Computed values

Q: What does PBEsol give for Pt4NiPd5Cu2 [I4/mmm]?
A: The mixing enthalpy with respect to P4/mmm Pt₂Pd₃Cu and P4/mmm Pt₂Ni₃Cu is -9.606 meV atom⁻¹, the Hill-averaged Poisson ratio is 0.348, the longitudinal wave speed c_L in a polycrystal is 4.670 km/s, the polycrystalline transverse sound velocity is 2.253 km/s and the Debye temperature derived from elastic moduli is 313.8 K.